{"formula": "SrCa2Tl2As4", "sg": "C2/m", "case": "on the lattice of SrCa2In2As4", "xc": "GGA-PBEsol", "remark": "without LO-TO splitting", "highest phonon wavenumber at q = 0 (without LO–TO splitting) [cm^-1]": 208}